Simulation summary

An oxygen interstitial next to a substitutional titanium impurity at the silicon site (O_i–Ti_Si) in 4H-SiC (ground-state configuration in each charge state) was studied in HSE06 (remark: not checked against measurements), where its lowest of the three principal elastic dipole components, charge -2, Fermi level pinned to the VBM (positive = lattice dilation) equals 18.5 eV, its P2 (principal elastic dipole components ordered P1 ≤ P2 ≤ P3, positive = expansive), q = -2, EF = E_VBM equals 19.7 eV and its highest elastic dipole principal value for the defect with charge -2, Fermi level at the top of the valence band (expansion positive) equals 26.2 eV.
A substitutional silicon impurity at the zirconium site next to a substitutional nitrogen impurity at the oxygen site (SiZr–NO) in baddeleyite (ZrO2) (ground-state configuration in each charge state) was studied in DD-r2SCAN (remark: the supercell may bias an open shell's anisotropy; not checked against measurements), where its lowest of the three principal elastic dipole components, charge +2, Fermi level pinned to the VBM (positive = lattice dilation) equals -10.3 eV, its P2 (principal elastic dipole components ordered P1 ≤ P2 ≤ P3, positive = expansive), q = +2, EF = E_VBM equals 1.8 eV and its highest elastic dipole principal value for the defect with charge +2, Fermi level at the top of the valence band (expansion positive) equals 14.0 eV.
Within HSE06, Y on Zr's site next to a vacancy of O in HfZrO4 (Pc) (an ordered alloy, in its lowest form at each charge) (remark: not checked against measurements) is found to have a lowest of the three principal elastic dipole components, charge +1, Fermi level pinned to the VBM (positive = lattice dilation) of 3.1 eV, a P2 (principal elastic dipole components ordered P1 ≤ P2 ≤ P3, positive = expansive), q = +1, EF = E_VBM of 6.2 eV and a highest elastic dipole principal value for the defect with charge +1, Fermi level at the top of the valence band (expansion positive) of 9.7 eV.
An oxygen interstitial next to a substitutional germanium impurity at the aluminum site (O_i–Ge_Al) in sapphire (Al2O3) (ground-state configuration in each charge state) was studied in HSE06 (remark: not checked against measurements), where its lowest of the three principal elastic dipole components, charge -3, Fermi level pinned to the VBM (positive = lattice dilation) equals 18.1 eV, its P2 (principal elastic dipole components ordered P1 ≤ P2 ≤ P3, positive = expansive), q = -3, EF = E_VBM equals 49.7 eV and its highest elastic dipole principal value for the defect with charge -3, Fermi level at the top of the valence band (expansion positive) equals 54.4 eV.